DFT results

## MoF6(ads) → MoF5(ads) + F(ads) on MoSi2(112) (tetragonal, Si termination, H precoverage 7.3 nm⁻²), 1.24 nm² cell
harmonic transition-state theory on optB88-vdW//rev-vdW-DF2 results
remark: the same calculation in rev-vdW-DF2 missed its lab check on clean surfaces' barriers; the surface itself rearranges; the layer rearranges into a higher form than its reference, and a lower one may exist; any barrier to entering the layer is left out; the saddle is mainly another motion than the bond's breaking; may be too fast, as any rise to the separated fragments isn't counted
log10 of the reaction probability per collision from the gas (300 °C, if the layer doesn't block it): 0.0

## Co atom inserted into amorphous ZrO2, charge +3, Fermi level at mid-gap, mean over cells' lowest sites
PBEsol on r2SCAN geometries results
remark: not checked against measurements; a learned potential made the glass
solution energy (against bulk Co): 1.38 eV
solution energy (against a free Co atom): -4.44 eV

## amorphous GaZnO_x (Ga/Zn = 5/1), Zn atom (with a share of the trapped electrons; neighbours O at 1.93, 2.03 and 2.07 Å; nearest metal Ga at 2.48 Å; 1.55 Å from the defect) at an O vacancy holding one H (charge -1; as H on metal; the missing O was bonded to 2 Ga and 2 Zn; nearest metals Zn at 1.6 Å, Ga at 1.8 Å, Ga at 2.1 Å, Zn at 2.2 Å and Ga at 3.2 Å)
LAK on r2SCAN geometries results
remark: such values missed their lab check; a learned potential made the glass; metals trap two of the electrons
quadrupole coupling C_Q of ⁶⁷Zn: -21.6 MHz
field-gradient asymmetry η: 0.80

## H-terminated Ge(001)-(2×1) except at the reaction site, reaction Sb(CH3)3(g) → Sb(CH3)2* + CH3* (dissociative adsorption) at the two atoms of one dimer (bare Ge and bare Ge), 2.56 nm² cell
rev-vdW-DF2//r2SCAN+rVV10 results
remark: not checked against measurements
adsorption energy before reaction (negative if bound): -1.21 eV
reaction energy (from the separated reactants to the product, at the best site found): -1.98 eV

## third intermediate in the aqueous cleavage of the Si-N bond of Si(OH)F2-NHSiH3 (a cluster model of silicon nitride) by HO2⁻ (keeping its O-O bond), 3 further explicit waters, etchant at 1 mol/L, associative path; at this point: adduct
ωB97M-V/SMD//B3LYP-D4 results
Si-N Wiberg bond order (bond to the leaving group): 0.36
intrinsic atomic orbital charge on the central Si: 1.90 e
intrinsic atomic orbital charge on the leaving N: -0.94 e

## Si dangling bond (backed by two Si and one Ge) with added Cl near the interface of HfO2/SiO2 on Si0.5Ge0.5(001) strained to Si, 0.6 Å into the Si0.5Ge0.5 from interface 1, the upper (001) face of Si0.5Ge0.5 against SiO2
r2SCAN results
remark: one site in one model; the site was built around H, so may be tight; a lower structure may be missing; not checked against measurements
binding energy (positive if bound) relative to a free Cl atom (charge 0 before and after): 4.15 eV
binding energy (positive if bound) relative to a free Cl atom (Fermi level at the VBM of Si0.5Ge0.5): 4.15 eV
binding energy (positive if bound) relative to a free Cl atom (Fermi level at mid-gap of Si0.5Ge0.5): 4.03 eV
binding energy (positive if bound) relative to a free Cl atom (Fermi level at the CBM of Si0.5Ge0.5): 3.82 eV

## amorphous InGaO_x (In/Ga = 1/1), O atom (bonded to 1 In and 2 Ga; 2.47 Å from the defect) at an O vacancy (charge +2; the missing O was bonded to 1 In and 3 Ga; nearest metals Ga at 2.2 Å, Ga at 2.3 Å, Ga at 2.3 Å, In at 2.7 Å and Ga at 3.0 Å)
HSE06 on r2SCAN geometries results
remark: such values missed their lab check; a learned potential made the glass
quadrupole coupling C_Q of ¹⁷O: 4.44 MHz

## amorphous Al3O3N, one triplet O2 molecule, at one cell's lowest site, centred 1.72 Å from the nearest atom of the undisturbed glass, closest contact O to Al 1.98 Å
PBE0-D3(BJ) on r2SCAN+rVV10 geometries results
remark: not checked against measurements; a learned potential made the glass; bonds of the glass change; the search can miss sites where the gas takes an electron or reacts; the gas is partly an ion, which semilocal DFT favours; some of the gas's spin passes to the glass
solution energy (from the free gas, negative if bound): 2.24 eV

## niobium arsenide (No. 109), freestanding 2.95-nm-thick (001)-oriented thin film, 20 atomic layers, unlike faces with the top one Nb-terminated, with 8.3 H atoms/nm² adsorbed in an ordered layer on the top face, 300 K, current along the less conductive in-plane <100> axis
PBEsol on rescaled r2SCAN geometries results
remark: not checked against measurements; functionals differ widely on its moments
ballistic conductance per width (Fermi level shifted by -0.2 eV): 11.4 G₀/nm
ballistic conductance per width (Fermi level shifted by -0.1 eV): 10.4 G₀/nm
ballistic conductance per width (Fermi level shifted by +0.1 eV): 5.01 G₀/nm
ballistic conductance per width (Fermi level shifted by +0.2 eV): 4.68 G₀/nm

## the reactant complex of the gas-phase ligand exchange Cu(acac)2 + SiCl4 → Cu(acac)Cl + SiCl3OC(CH3)(CHC(CH3)(O)), doublet; acac: acetylacetonate
ωB97M-V//ωB97X-D3(BJ) results
remark: not checked against measurements
enthalpy at 298 K relative to the separated reactants: -25.2 kJ/mol

## amorphous Ga-Zn oxide (Ga:Zn = 1:2), Zn atom (bonded to 3 O; to 4 O without the defect; 1.85 Å from the defect) at an O vacancy (charge +2; the missing O was bonded to 3 Zn; nearest metals Zn at 1.8 Å, Zn at 1.9 Å, Ga at 3.0 Å, Ga at 3.1 Å and Ga at 3.2 Å)
r2SCAN results
remark: not checked against measurements; a learned potential made the glass; includes a lasting rearrangement of the glass; without the cell's charged background, about 0.2 eV higher per unit of positive charge; with the core hole its sign may differ
initial-state Zn 1s binding-energy shift (relative to its element's mean in the defect-free film): 0.62 eV
initial-state Zn 1s binding-energy shift (relative to the same atom without the defect): 0.90 eV

## bare Ta(110), Si atom (bonded to N and 3 C; one of 2 alike) of intact adsorbed SiMe3(NHSiMe3), coverage 0.81 per nm²
RPBE ΔSCF on r2SCAN+rVV10 geometries results
remark: not checked against measurements
core-level Si 2p3/2 binding-energy shift (relative to Si bonded to N and 3 C in gaseous SiMe3(NHSiMe3), after adding the adsorbate-free surface's work function): 0.23 eV